Crystal  Space group  System  Functional  Remark  Result
GeO2  P42/mnm  Au migration by the interstitial mechanism, rutile, charge +1  HSE06 hybrid DFT  -  migration barrier along [0 0 1] 0.47 eV
Al2O3  -  Ge hopping between interstitial positions, corundum, charge state 0  RPA+ on r²SCAN's orbitals  this method missed its lab check  Em in the (0 0 1) plane 2.05 eV
SiC  -  Au migration by the interstitial mechanism, 3C, charge +1  r2SCAN meta-GGA  this method missed its lab check  Em (3D) 1.77 eV
In2O3  -  Cl migration by the interstitial mechanism, bixbyite, charge -1  RPA+ on r²SCAN's orbitals  this method missed its lab check  Em (3D) 1.96 eV
AlAs  F-43m  Se migration by the vacancy mechanism, zinc-blende, on As's site, paired with a vacancy of As, charge -2  r2SCAN meta-GGA  -  Em (3D) 2.82 eV; peak energy of the highest guest-atom jump 2.44 eV
Si3N4  -  Ti hopping between interstitial positions, β-phase, charge state +2, unpaired electrons: 2  CCSD(T) embedded in RPA+  this method missed its lab check  migration barrier along [0 0 1] 0.69 eV
WSe2  -  H hopping between interstitial positions, bulk 2H, charge state +1  r2SCAN meta-GGA  this method missed its lab check  Em in the (0 0 1) plane 1.03 eV
3R-WS2  R3m  S migration by the interstitial mechanism, path: the easiest  r²SCAN+rVV10 on a learned potential's paths  -  diffusion energy barrier 0.06 eV